Simulation summary

formula, case, functional, remark, binding energy against the free atom (positive if bound) [eV]
"single Cu adatom on Si(100)-(2×1), with one NH2 and one H on each dimer, and every NH2 on the same side of the row", unreacted with the surface, GGA-PBEsol, the same calculation in r2SCAN+rVV10 missed its lab check; an atom lies within the surface, 2.61